Calculated properties

LAK predicts that TaIr5 (C2/m) has a near-Fermi-level density of states (DOS, window half-width ≈ 0.4 eV) of 0.763 states/eV per atom.

r2SCAN+D3(BJ) predicts that ZrTa2MoS8 (Cm) has a calculated band-gap energy of 0.0 eV.

HSE06 predicts that MgCdY6Al4 (P4/mmm) (1/1 superlattice) has a calculated band-gap energy of 0.0 eV.

MS-PBEl predicts that SiGeSe2S2 (P2_1) (2/2 superlattice) has a hole eff. mass (directional harmonic avg.) of 0.679 mₑ.

PBEsol predicts that Ti2Fe3Pt3 (Pmmm) (remark: doubtful) has a calculated density of 13.17 g/cm³, a mean distance to the closest neighbouring atom of 2.615 Å, an a-axis length of 3.745 Å, a lattice constant b of 3.792 Å, a lattice constant c of 7.536 Å and an average bond length from Ti to its 12 closest atoms of 2.665 Å.

r2SCAN gives TiNi4 (R-3m) a near-Fermi-level density of states (DOS, window half-width ≈ 0.4 eV) of 1.157 states/eV per atom, a spin polarization near the Fermi level of -47.22 % and a maximum site-projected spin moment of 0.807 μB.

r2SCAN predicts that Cd2ZnHgS4 (Pc) (2/2 superlattice) has a hole eff. mass (directional harmonic avg.) of 0.300 mₑ.

PBEsol predicts that Mo2CoNi (Pmm2) has a ΔEf of 0.0 eV/atom.

r2SCAN gives NbGeO4 (P-42_1m) (2/2 superlattice) a calculated density of 5.958 g/cm³, a mean distance to the closest neighbouring atom of 1.934 Å, an a-axis length of 4.554 Å, a lattice constant c of 6.169 Å, an average bond length from Ge to its 6 closest atoms of 1.933 Å and an average bond length from Nb to its 6 closest atoms of 2.030 Å.

optPBE-vdW gives ordered Os4Al0.5Ga0.5 (P4/m) (1/1 superlattice) a near-Fermi-level density of states (DOS, window half-width ≈ 0.4 eV) of 1.010 states/eV per atom.

TM gives HfTaCr4 (F-43m) a near-Fermi-level density of states (DOS, window half-width ≈ 0.4 eV) of 0.697 states/eV per atom.

PBEsol gives PdGa (Pm-3m) a near-Fermi-level density of states (DOS, window half-width ≈ 0.4 eV) of 0.352 states/eV per atom, a G_VRH of 29.85 GPa, a modulus of elasticity (Hill average) of 84.29 GPa, a C11 of 179.6 GPa, a C12 of 149.9 GPa and a C44 of 47.55 GPa.